Computed values

At the r2SCAN+rVV10 level, Sr and Sn co-doped wurtzite GaN (16.7% and 16.7% of cation sites, respectively) (zero pressure, one Ga₃₂Sr₈Sn₈N₄₈ SQS) (remark: the gap is narrow, which makes responses unsure) shows a mean Born effective charge of Ga (perpendicular to c) of 2.73 e, a mean Born effective charge of Ga (along c) of 2.80 e, a mean Born effective charge of Sr (perpendicular to c) of 2.28 e, a mean Born effective charge of Sr (along c) of 2.32 e, a mean Born effective charge of Sn (perpendicular to c) of 3.27 e and a mean Born effective charge of Sn (along c) of 3.43 e.